TPSS predicts that the (11-20) surface of CdHg2S3 (space group P3m1) (8.3 Å film) has a CBM depth below vacuum of 4.5 eV.
PBE+D3(BJ) predicts that W2SSe3 (space group C2/m) has a directional harmonic mean hole mass ⟨1/m_h*⟩⁻¹ of 0.810 m_e.
DFT-LDA predicts that RbC₈(101̄0) (space group P6/mmm) (d_slab = 8.5 Å) has an average DOS within approximately ±0.2 eV of the Fermi level of 0.535 states/eV per atom.
PBE+D3(BJ) gives a W_{Nb}× center (site 3 of 3) in WNb₃S₇Se (space group P3m1) (36-atom supercell, referenced to the pure elements) a formation energy E_f of 0.7 eV.
DFT (PBEsol) predicts that Fe substituting for Ir in Ir2Zn11 (space group I-43m) (1 in 4) has a substitution energy of 0.9 eV.
DFT (PBE) gives Pb substituting for Sb in LaSbTe (space group Cmme) (under +0.8% of biaxial strain in the (110) plane (on the ordered crystal's own axes), 1 in 8) a lattice parameter along the a axis of 6.271 Å, a lattice parameter b of 6.306 Å, a unit-cell edge length c of 9.719 Å, an average distance from the impurity site to the 8 nearest atoms of 3.361 Å and a relative change in volume per atom of 0.465 %.
PBE0@PBE predicts that Zn₆S₅Se (space group P1) has a calculated largest energy gap near the Fermi level of 3.625 eV and a calculated energy separation between the highest filled and lowest empty states of 3.625 eV.
DFT (PBE) gives the (010) surface of Zr2VCoH6 (space group Amm2) (7.2 Å film) a work function Φ of 3.3 eV.
DFT (PBEsol) gives Ge substituting for Si (next to 3 Mo, 5 Si and 2 W) in WMoSi4 (space group Imma) (1 in 24) an average DOS within approximately ±0.4 eV of the Fermi level of 0.128 states/eV per atom.
DFT (PBE) predicts that pseudobrookite MgTi₂O₅(0 0 1) (d_slab = 10.0 Å) (remark: doubtful: it includes the strain energy of another functional's geometry) has a surface energy γ of 1.0 J/m2.
DFT (PBEsol) gives an Al_{Si} center in SnGe₆Si (space group P3m1) (1 of 4 replaced) (remark: doubtful) an average DOS within approximately ±0.4 eV of the Fermi level of 0.106 states/eV per atom.
DFT (PBEsol) gives MgCdZn2O4 (space group Cm) a bulk modulus K of 125 GPa.